Calculated properties

Hf replacing Al next to the O self-interstitial (Hf_Al–O_i) in sapphire (Al2O3) (charge +2, spin 1/2, about C1 symmetry, nucleus: O with 1 O at 1.35 Å, 1 Al at 1.78 Å and 1 Hf at 2.45 Å, part of the defect and with the most spin) was studied in HSE, where its ¹⁷O Fermi contact term equals -45.4 MHz, its uniaxial hyperfine constant b of the oxygen-17 nucleus (A∥ = a + 2b) equals -94.3 MHz, its local spin population from Voronoi analysis equals 0.503 electrons, its atomic s spin population ρs (PAW sphere) equals 0.009 electrons and its p-projected spin magnetization within the atom's PAW sphere equals 0.457 electrons.